Simulation summary

Al2Pt in No. 225, copper impurity atoms dissolved, rich limits set by the pure elements or spontaneous vacancies, ignoring other compounds / RPBE on r2SCAN geometries (remark: the same calculation in r2SCAN missed its lab check) / equilibrium E_a for Al-vacancy-assisted diffusion from the ground-state site, Pt-rich: 1.63 eV / equilibrium E_a for Al-vacancy-assisted diffusion from the ground-state site, Al-rich: 4.75 eV
AuAl2 in Fm-3m, dissolved W, rich limits set by the pure elements or spontaneous vacancies, ignoring other compounds / PBEsol on r2SCAN geometries (remark: the same calculation in r2SCAN missed its lab check) / equilibrium E_a for Al-vacancy-assisted diffusion from the ground-state site, Au-rich: 2.56 eV / equilibrium E_a for Al-vacancy-assisted diffusion from the ground-state site, Al-rich: 4.19 eV